First-principles data

compound & symmetry & case & theory & WF [eV] & experiment \\
\hline
PdNiSi$_{2}$ & - & (010)-oriented film, about 12 Å thick (on the ordered crystal's own axes), with Ru for the outermost Pd & DFT (PBEsol) & 4.34 & - \\
LaPtGe & I41md & (110) surface, 4.5 Å film & DFT (PBE) & 2.90 & - \\
ordered Nb$_{0.5}$Ta$_{0.5}$Si (010) surface & #38 & 4.9 Å film & DFT (PBE) & 4.04 & - \\
PtCuAl$_{4}$ (100) surface & #97 & 9.2 Å film & DFT (PBE) & 4.16 & - \\
SrGe2 & P-3m1 & (11-20) surface, 8.2 Å film & DFT (PBEsol) & 3.59 & - \\
BC8 Ge (110) surface & - & 9.8 Å film, hydrogen-capped & PW91 & 4.35 & - \\
dhcp Pd (0001) surface & - & 4.5 Å film & DFT (PBEsol) & 5.36 & Pd (Fm-3m): work function = 5.12 eV (given as minus the chemical potential of the bulk metal) \\
TaIrTe4 & - & Nb substituting for Ta in a sheet, 25% Nb & DFT (PBE) & 4.46 & - \\